Calculated properties

Calculations on MnCo4Te6 (R-3) (under biaxial strain of -1% in the (0001) plane) with r²SCAN (remark: not the ground state) yield a density of states within about 0.4 eV of the Fermi level of 0.411 states/eV per atom, a spin polarisation near the Fermi level of 43.16 % and a largest spin moment on one atom of 4.042 μB. Calculations on FeNi2Se4 (C2/m) (parallel spin alignment) with GGA-PBEsol yield a net magnetic moment of 0.09 μB/atom. Calculations on K2TlBr3 (Immm) with GGA-PBEsol (remark: without LO-TO splitting) yield a highest zone-center phonon frequency of 121 cm-1. Calculations on ordered Ga0.125Al0.875As (Pmm2) with GGA-PBEsol yield a hole mass (harmonic mean over directions) of 0.210 m_e. Calculations on Y2PbSi (Amm2) with MACE-MPA-0 (machine-learned potential) yield a formation energy of -0.58 eV/atom. Calculations on CaCoRuGe2 (I-4m2) (+0.8% uniaxial strain along [001]) with MACE-MPA-0 (machine-learned potential) yield an energy relative to the unstrained cell of 0.297 meV/atom and a uniaxial stress, positive in tension of 0.679 GPa. Calculations on Hf3TiSe5Te3 (P3m1) (uniaxially strained by +2.4% along [1-100]) with HSE06+D3(BJ) yield a density of states within about 0.4 eV of the Fermi level of 0.194 states/eV per atom. Calculations on Hf2Nb2WC5 (R3m) (at a pressure of 1.5 GPa) with r²SCAN yield a lattice constant a of 3.187 Å, a lattice constant c of 78.00 Å, a density of 11.43 g/cm³, a mean distance to the nearest neighbour of 2.239 Å, a shortest distance from Nb to its first shell of neighbours of 2.224 Å and a longest distance from Nb to its first shell of neighbours of 2.267 Å.